Calculated properties

* aqueous [Ag(C2H3N3)2]⁺, linear, singlet, ligand bound by 2 ring N, protonated at ring N ×2; ligand, in any protonation state: 1,2,4-triazole: ωB97M-V/SMD//B3LYP-D4 with no outer waters intrinsic atomic orbital charge on Ag 0.68 e, mean intrinsic atomic orbital charge per 1,2,4-triazole ligand 0.16 e, intrinsic atomic orbital charge on the most positive H 0.389 e